compound & space group & method & remark & energy of mixing from Sn6S5 and Sn6Se5 in the C2/m structure [meV/atom] \\
\hline
Sn$_{6}$Se$_{4}$S & C2, #5 & PET-OMAD-S (machine-learned potential) & doubtful: the cell and its end members may not have kept one structure & 0.033 \\